Computed values

Nb2Cr3C2 (space group C2/m); r2SCAN+rVV10; density of states within about 0.4 eV of the Fermi level 0.594 states/eV per atom
SrYPt2P2 (space group No. 164), point defect As(P), site fraction 1/8; hybrid DFT (HSE06); density of states within about 0.4 eV of the Fermi level 0.208 states/eV per atom